Computed values

PBE0-D4//rev-vdW-DF2 predicts that solid Zr(C5H4Me)2Cl2 (molecular crystal, space group Pnma, 4 formula units per primitive cell, hypothetical packing copied from the Hf analogue) (remark: the same calculation in rev-vdW-DF2 missed its lab check on differences between like compounds) has an electronic sublimation energy (no vibrational corrections) of 106.3 kJ mol⁻¹, a molar sublimation enthalpy Δ_subH_m(298 K) of 101.2 kJ mol⁻¹ and a D4 term of the sublimation energy excluding zero-point and thermal effects of 101.0 kJ mol⁻¹.
rev-vdW-DF2 gives solid C2H10BN (SMILES [BH3-][NH+](C)C) (P21/c molecular crystal with 4 formula units in the primitive unit cell) (remark: this method missed its lab check on differences between like compounds; this functional's sublimation energies depend on the pseudopotentials) an electronic sublimation energy (no vibrational corrections) of 83.6 kJ mol⁻¹, a molar sublimation enthalpy Δ_subH_m(298 K) of 78.2 kJ mol⁻¹, an energy cost of breaking up the lattice into free molecules without geometry relaxation of 85.8 kJ mol⁻¹ and a ΔE_relax (isolated molecule, crystal geometry → optimized geometry) of -2.2 kJ mol⁻¹.
PBE0-D4//rev-vdW-DF2 predicts that the sublimation 1/2 In2(CH2SiMe3)4(OiPr)2(s) → InC11H29OSi2(g) (CH2SiMe3 has SMILES C[Si](C)(C)[CH2-]) (P-1 molecular crystal with 2 formula units in the primitive unit cell) (remark: the same calculation in rev-vdW-DF2 missed its lab check on differences between like compounds) has an electronic sublimation energy (no vibrational corrections) of 175.1 kJ mol⁻¹ and an enthalpy of sublimation at 298 K, estimated as the static sublimation energy minus 2RT of 170.1 kJ mol⁻¹.
PBE0-D4//rev-vdW-DF2 gives solid B3N3H6 (SMILES B1NBNBN1) (molecular solid, space group P43212, 4 formula units in the primitive cell) (remark: the same calculation in rev-vdW-DF2 missed its lab check on differences between like compounds) an electronic sublimation energy (no vibrational corrections) of 49.2 kJ mol⁻¹, a molar sublimation enthalpy Δ_subH_m(298 K) of 44.5 kJ mol⁻¹ and a D4 term of the sublimation energy excluding zero-point and thermal effects of 48.4 kJ mol⁻¹.
r2SCAN+rVV10//rev-vdW-DF2 predicts that solid Ru(GeCl3)2(CO)4 (molecular crystal, space group P21, 4 formula units per primitive cell) (remark: the same calculation in rev-vdW-DF2 missed its lab check on differences between like compounds) has an electronic sublimation energy (no vibrational corrections) of 114.1 kJ mol⁻¹ and an enthalpy of sublimation at 298 K, estimated as the static sublimation energy minus 2RT of 109.2 kJ mol⁻¹.
PBE0-D4//rev-vdW-DF2 gives solid Co(C7H10N2)2(C8H5F3NO)2 (C7H10N2 has SMILES CN(C)c1ccncc1, C8H5F3NO has SMILES [O-]C(=Cc1ccccn1)C(F)(F)F) (molecular crystal, space group P-1, Z = 1 in the primitive cell) (remark: the same calculation in rev-vdW-DF2 missed its lab check on differences between like compounds; a free molecule has an imaginary mode) an electronic sublimation energy (no vibrational corrections) of 207.6 kJ mol⁻¹, a molar sublimation enthalpy Δ_subH_m(298 K) of 202.6 kJ mol⁻¹ and a D4 term of the sublimation energy excluding zero-point and thermal effects of 208.4 kJ mol⁻¹.
r2SCAN+rVV10//rev-vdW-DF2 predicts that solid Ti(C18H15As)Cl4 (C18H15As has SMILES c1ccc([As](c2ccccc2)c2ccccc2)cc1) (P21/c molecular crystal with 4 formula units in the primitive unit cell) (remark: the same calculation in rev-vdW-DF2 missed its lab check on differences between like compounds) has an electronic sublimation energy (no vibrational corrections) of 153.7 kJ mol⁻¹ and an enthalpy of sublimation at 298 K, estimated as the static sublimation energy minus 2RT of 148.8 kJ mol⁻¹.
rev-vdW-DF2 gives solid Rh(C7H9O2)3 (C7H9O2 has SMILES CC(=O)C1=C([O-])CCC1) (molecular crystal, space group P21/c, Z = 4 in the primitive cell, hypothetical structure based on the Al analogue) (remark: this method missed its lab check on differences between like compounds; this functional's sublimation energies depend on the pseudopotentials) an electronic sublimation energy (no vibrational corrections) of 187.8 kJ mol⁻¹, an enthalpy of sublimation at 298 K, estimated as the static sublimation energy minus 2RT of 182.9 kJ mol⁻¹, an energy cost of breaking up the lattice into free molecules without geometry relaxation of 194.7 kJ mol⁻¹ and a ΔE_relax (isolated molecule, crystal geometry → optimized geometry) of -6.8 kJ mol⁻¹.
r2SCAN-D4//rev-vdW-DF2 predicts that the sublimation 1/2 Zn2(C6H19N4Si)2(Et)2(s) → ZnC8H24N4Si(g) (C6H19N4Si has SMILES CN(C)[Si]([NH-])(N(C)C)N(C)C) (molecular crystal, space group P21/c, 2 formula units per primitive cell) (remark: the same calculation in rev-vdW-DF2 missed its lab check on differences between like compounds) has an electronic sublimation energy (no vibrational corrections) of 146.8 kJ mol⁻¹ and an enthalpy of sublimation at 298 K, estimated as the static sublimation energy minus 2RT of 141.8 kJ mol⁻¹.
r2SCAN+rVV10//rev-vdW-DF2 predicts that the sublimation 1/2 Zr2(C8H14NO2)2(OiPr)6(s) → ZrC17H35NO5(g) (C8H14NO2 has SMILES COCCN=C(C)C=C(C)[O-]) (molecular crystal, space group P-1, Z = 1 in the primitive cell) (remark: the same calculation in rev-vdW-DF2 missed its lab check on differences between like compounds) has an electronic sublimation energy (no vibrational corrections) of 180.5 kJ mol⁻¹ and an enthalpy of sublimation at 298 K, estimated as the static sublimation energy minus 2RT of 175.5 kJ mol⁻¹.
rev-vdW-DF2 gives solid In(C12H22N3)(Me)2 (C12H22N3 has SMILES CN(C)Cc1ccc(CNC(C)(C)C)[n-]1) (molecular crystal, space group P21/c, Z = 4 in the primitive cell, hypothetical structure based on the Al analogue) (remark: this method missed its lab check on differences between like compounds; the real compound may be bridged, and far less volatile; this functional's sublimation energies depend on the pseudopotentials) an electronic sublimation energy (no vibrational corrections) of 124.4 kJ mol⁻¹, an enthalpy of sublimation at 298 K, estimated as the static sublimation energy minus 2RT of 119.4 kJ mol⁻¹, an energy cost of breaking up the lattice into free molecules without geometry relaxation of 137.1 kJ mol⁻¹ and a ΔE_relax (isolated molecule, crystal geometry → optimized geometry) of -12.7 kJ mol⁻¹.
rev-vdW-DF2 gives solid C5H10Si (SMILES C#C[Si](C)(C)C) (molecular solid, space group P21, 6 formula units in the primitive cell) (remark: this method missed its lab check on differences between like compounds; this functional's sublimation energies depend on the pseudopotentials) an electronic sublimation energy (no vibrational corrections) of 53.8 kJ mol⁻¹, a molar sublimation enthalpy Δ_subH_m(298 K) of 49.6 kJ mol⁻¹, an energy cost of breaking up the lattice into free molecules without geometry relaxation of 55.6 kJ mol⁻¹ and a ΔE_relax (isolated molecule, crystal geometry → optimized geometry) of -1.8 kJ mol⁻¹.